DFT results

Mg₂CdZnSe₄ [P3m1, no. 156] by PBEsol -> formation energy per atom -0.90 eV/atom
ZrPd₂Si₂ [I4/mmm, no. 139] by r2SCAN (remark: doubtful: it includes the strain energy of another functional's geometry) -> formation energy per atom -0.82 eV/atom
La₆Zn₄AlSn [I4/mmm, no. 139] by r²SCAN+SOC -> formation energy per atom -0.42 eV/atom
PbLaAgSeTe₂ [Cmcm, no. 63] by LAK (remark: doubtful: it includes the strain energy of another functional's geometry) -> formation energy per atom -0.96 eV/atom
Li₂MgCl₂Br₂ [Cmmm, no. 65] by PET-MAD-S 1.6 (machine-learned potential) -> formation energy per atom -1.97 eV/atom
Li₃Ag [Cmmm, no. 65] by HSE06 (remark: doubtful: it includes the strain energy of another functional's geometry) -> formation energy per atom -0.10 eV/atom
NaLaSeS [C2/m, no. 12] by PBEsol -> formation energy per atom -1.79 eV/atom
HfNbSiN [R3m] by HSE06 -> formation energy per atom -0.83 eV/atom
LaIrP [P6₃/mmc, no. 194] by HSE06 (remark: doubtful: it includes the strain energy of another functional's geometry) -> formation energy per atom -1.29 eV/atom
NaCdClBr₂ [P2₁/m, no. 11] by WC -> formation energy per atom -1.36 eV/atom
Na₃Ag₃Sb₂ [R-3m, no. 166] by MACE-MPA-0 (machine-learned potential) -> formation energy per atom -0.28 eV/atom
RaCd₂As₂ [P-3m1, no. 164] by HSE06 -> formation energy per atom -0.71 eV/atom
SrBe₂PAs [I4mm, no. 107] by rSCAN (remark: doubtful: it includes the strain energy of another functional's geometry) -> formation energy per atom -0.79 eV/atom
Be₃Mg₅S₆Se₂ [P3m1, no. 156] by PBEsol -> formation energy per atom -1.15 eV/atom
Ti₃NbAl₄ [C2/m, no. 12] by PET-OMAD-S (machine-learned potential) -> formation energy per atom -0.39 eV/atom
Lu4Se5S [Pm] by HSE06 -> formation energy per atom -2.05 eV/atom
Nb3CrC4 [Pm-3m] by HSE06 -> formation energy per atom -0.46 eV/atom
Mg₂Hg₂S₂SeTe [Cm, no. 8] by MACE-MPA-0 (machine-learned potential) -> formation energy per atom -0.67 eV/atom
MgAg₂PbS₄ [P-42m, no. 111] by PBEsol -> formation energy per atom -0.41 eV/atom
Ti₂Sn₂PtS₁₀ [P-3m1, no. 164] by LAK (remark: doubtful: it includes the strain energy of another functional's geometry) -> formation energy per atom -0.88 eV/atom
BaPtAuGe₂ [I-4m2, no. 119] by optPBE-vdW -> formation energy per atom -0.59 eV/atom
Cu₂ZnI₄ [I-42m, no. 121] by r²SCAN+D3(BJ) -> formation energy per atom -0.59 eV/atom
KBaSeBr [P4/mmm] by PBEsol -> formation energy per atom -1.91 eV/atom
CdHfN₂ [R-3m, no. 166] by PBEsol -> formation energy per atom -0.83 eV/atom